In-for-Ge substitution at site 3 in plane 1 of the a-Ti₀.₃₃(Si,Ge)0.67-on-Si₀.₅Ge₀.₅ contact (coordination 2 Ti + 1 Ge + 2 Si, sample 3)
functional: HSE06 + SOC
segregation energy ΔE_seg vs. bulk: -1.29 eV
electron SBH shift: 0.316 eV

H₂FSi–OSiH₃ + HF
functional: OrbMol (a learned potential, on PBE0 structures)
Ea: 0.602 eV
ΔEr: -0.168 eV

O₂ on the clean (110) surface of potassium
functional: HSE06 (our DFT code, cutoff ev: 320)
remark: may be unconverged
work function of the surface before the arrival of O₂: 2.42 eV

S migration along the Si⁰–Si²⁺–O path at the Si(001)/SiO₂ interface (model A, entry 15, Si–Si distance 2.34 Å, Si–O–Si angle 138°)
functional: r2SCAN (VASP, relaxed)
energy difference for the hop (final minus initial): 2.40 eV
migration barrier Em: 2.40 eV

P in a void on the film side of the a-Zr₀.₅₀Si₀.₅₀/Si interface (sample 2, site 2, coordinated by 3 Zr and 3 Si)
functional: a tunnelling model on r2SCAN (VASP, relaxed)
log10 of the specific contact resistivity in Ω·cm²: -9.03

chemisorbed oxygen on Th(111) with +2% lattice strain
functional: PET-MAD (a learned potential)
O chemisorption energy at 1/4 ML: -6.64 eV
incremental adsorption energy of O from 1/4 to 1/2 ML coverage: -6.46 eV
differential adsorption energy of oxygen on going from 1/2 to 1 monolayer: -6.62 eV
frequency of the oxygen vibration normal to the surface at 1/4 ML coverage: 361 cm⁻¹

P for Si in plane 5 (site 1, with 1 Ge and 3 Si as neighbours) at a contact of amorphous Ti0.62(Si,Ge)0.38 on Si0.5Ge0.5, sample 3
functional: DFT-r2SCAN
dopant-induced volume change: -1.92 Å³
energy remaining after the dopant is removed: 0.00020 eV
absolute residual volume change after dopant removal: 0.0081 Å³

the insertion of SiHCl into H3Si-Cl
functional: OrbMol (a learned potential, on PBE0 structures)
binding energy of the pre-reaction complex: 26.23 kJ mol⁻¹
ΔE‡ for insertion: 9.54 kJ mol⁻¹
reaction energy ΔE: -181.24 kJ mol⁻¹

B migration along the Si⁰–Si²⁺–O path at the Si(110)/SiO₂ interface (model A, entry 66, Si–Si distance 2.34 Å, Si–O–Si angle 151°)
functional: PET-MAD (a learned potential)
formation energy with respect to the atom in crystalline silicon: 2.64 eV
migration barrier Em: 0.824 eV

S-decorated Cu Σ5(310) grain boundary (one S in void 1, one substituting for Cu at the compressed site)
functional: PET-MAD (a learned potential, grain ang: 16, relaxed ang: 12)
E_seg per defect: -0.876 eV
grain boundary excess volume: 1.87 Å

B substituting for Si in plane 5 (site 8, 4 Si neighbors) at the a-Ti₀.₅₀Si₀.₅₀/Si interface, wide sample 1
functional: r2SCAN (our DFT code, unrelaxed)
segregation energy ΔE_seg vs. bulk: -0.649 eV
electron SBH shift: 0.462 eV

Ga for Ge in plane 5 (site 8, with 1 Ge and 3 Si as neighbours) at a contact of amorphous Ti0.50(Si,Ge)0.50 on Si0.5Ge0.5, wide sample 3
functional: a tunnelling model on r2SCAN (VASP, relaxed)
log10 of the specific contact resistivity in Ω·cm²: -9.28

the insertion of Al(CH3) into H3Si-SiH3
functional: HSE06 (PySCF)
ΔE‡ for insertion: 69.24 kJ mol⁻¹
reaction energy ΔE: -118.94 kJ mol⁻¹
triplet energy of the inserting species relative to its singlet: 180.08 kJ mol⁻¹

Si diffusion at the SiO₂/Si(111) interface via the O–Si⁴⁺–O path (model A, hop around site 3, ∠Si–O–Si = 117° and 130°)
functional: PET-MAD (a learned potential)
formation energy with respect to the atom in crystalline silicon: 3.83 eV
energy difference for the hop (final minus initial): 0.374 eV

O₂ on Os_ML/W(110) (ε = -3%, θO = 3/4 ML)
functional: PET-MAD (a learned potential)
activation energy for O₂ dissociation: 0.00 eV
ΔE for dissociative adsorption of O₂: -5.01 eV

F₂(H₃C)Si–OCF₃ + HF
functional: CCSD(T) at the basis limit
Ea: 1.082 eV
ΔEr: -0.441 eV

(112̄1) ruthenium grain boundary
functional: PET-MAD (a learned potential, grain ang: 20, relaxed ang: 12)
boundary energy γ: 0.668 J/m2
grain boundary excess volume: 0.0371 Å

O₂ on Au_ML/Nb(110) (ε = +8%, θO = 1/2 ML)
functional: PET-MAD (a learned potential)
activation energy for O₂ dissociation: 0.70 eV
ΔE for dissociative adsorption of O₂: 0.698 eV

Al hopping along Si⁰-Si²⁺-O at a rough Si(001)/SiO2 interface (entry 8: Si-Si 2.30 Å, Si-O-Si 132°) at -1.5% strain with charge +2
functional: PET-MAD (a learned potential)
energy difference for the hop (final minus initial): -0.851 eV
migration barrier Em: 1.35 eV

the insertion of AlH into H3Si-NH2
functional: HSE06 (Psi4)
binding energy of the pre-reaction complex: 53.82 kJ mol⁻¹
reaction energy ΔE: -178.85 kJ mol⁻¹

a Σ3(112) grain boundary in W with Si for its roomy atom
functional: PET-MAD (a learned potential, grain ang: 16, relaxed ang: 12)
E_seg per defect: -0.672 eV
grain boundary excess volume: 1.10 Å

oxygen adsorbed on Co(0001)
functional: the mean of r2SCAN and BEEF-vdW
remark: may be unconverged
change in work function at a coverage of 1/4 monolayer: 0.69 eV

Cu Σ3(111) GB + H_i (interstitial site 1) + V_Cu (loose site) in a 2× cell
functional: r2SCAN (CP2K, on a learned potential's structure)
specific grain boundary resistance: 0.6145 fΩ m²

a (10-13) grain boundary in Ru with O in hole 1 and O in hole 3
functional: r2SCAN (our DFT code, on a learned potential's structure)
specific grain boundary resistance: 0.8399 fΩ m²

Si-site Al at the junction of amorphous Ti₀.₅₀Si₀.₅₀ with Si (sample no. 1, layer 3, site no. 4, local environment: 1 Ti, 4 Si)
functional: HSE06 + SOC
segregation energy ΔE_seg vs. bulk: -1.53 eV
electron SBH shift: 0.335 eV

CH₂CHF elimination from F₃Si–CH₂CHF₂
functional: MP2 (PySCF)
Ea: 1.392 eV
ΔEr: -0.507 eV

a Σ5(310) grain boundary in Co, second form, with P in hole 1 and B in hole 2
functional: PET-OMATPES (a learned potential)
E_seg per defect: -1.43 eV
boundary energy γ: -0.57 J/m2
grain boundary excess volume: 0.748 Å

W Σ5(310) GB with interstitial Cl (site 1) and S substituting for W at the large-volume site in the 2× supercell
functional: DFT-r2SCAN
E_seg per defect: -2.61 eV
grain boundary excess volume: 1.16 Å
specific grain boundary resistance: 1.894 fΩ m²

Σ5 twist (100) grain boundary in Mo, second form, with its roomy atom taken out
functional: PET-MAD (a learned potential)
E_seg per defect: -0.241 eV
boundary energy γ: 3.05 J/m2
grain boundary excess volume: 0.685 Å

O/Tc(1 ML)/W(110)
functional: BEEF-vdW (Quantum ESPRESSO)
O chemisorption energy at 1/4 ML: -3.56 eV
incremental adsorption energy of O from 1/4 to 1/2 ML coverage: -3.10 eV
differential adsorption energy of oxygen on going from 1/2 to 1 monolayer: -2.55 eV
change in work function at a coverage of 1/4 monolayer: 0.52 eV
frequency of the oxygen vibration normal to the surface at 1/4 ML coverage: 484 cm⁻¹

(112̄1) grain boundary in Ru with interstitial S at site 3
functional: DFT-r2SCAN
E_seg per defect: -0.964 eV
boundary energy γ: 0.284 J/m2
grain boundary excess volume: 0.762 Å
specific grain boundary resistance: 0.838 fΩ m²

Ga substituting for Si in plane 3 (site 1, 4 Si neighbors) at the a-Ti₀.₅₀Si₀.₅₀/Si interface, sample 11
functional: r2SCAN (VASP, relaxed)
segregation energy ΔE_seg vs. bulk: -0.673 eV
electron SBH shift: 0.226 eV
dopant-induced volume change: -0.156 Å³